r2SCAN gives monoclinic PdPt2Te4 [#12] an electrons per atom (filled shells, Pd 4d) of 9.3, a band centre from the Fermi level (filled shells, Pd 4d) of -3.05 eV, an electrons per atom (filled shells, Pt 5d) of 8.8, a band centre from the Fermi level (filled shells, Pt 5d) of -4.05 eV, an electrons per atom (filled shells, Te 5s) of 1.9 and a band centre from the Fermi level (filled shells, Te 5s) of -12.09 eV.
r2SCAN predicts that hexagonal Y3Au2Cd3 [#189] has an electrons per atom (filled shells, Y 4d) of 2.3, a band centre from the Fermi level (filled shells, Y 4d) of -2.19 eV, an electrons per atom (filled shells, Au 5d) of 9.6, a band centre from the Fermi level (filled shells, Au 5d) of -5.31 eV, an electrons per atom (filled shells, Cd 4d) of 9.9 and a band centre from the Fermi level (filled shells, Cd 4d) of -8.98 eV.